{"formula": "gaseous Hf(SiCl3)Cl3", "case": "name: trichloro(trichlorosilyl)hafnium", "xc": "binary-encounter-Bethe (BEB) theory on G0W0 levels//ωB97X-D3(BJ)", "remark": "not checked against measurements", "electron collisional ionisation rate coefficient in a Maxwellian plasma with kT_e = 2 eV [m³/s]": 4.7e-16, "electron collisional ionisation rate coefficient in a Maxwellian plasma with kT_e = 3 eV [m³/s]": 4.7e-15, "electron collisional ionisation rate coefficient in a Maxwellian plasma with kT_e = 5 eV [m³/s]": 3.5e-14, "electron collisional ionisation rate coefficient in a Maxwellian plasma with kT_e = 10 eV [m³/s]": 1.9e-13}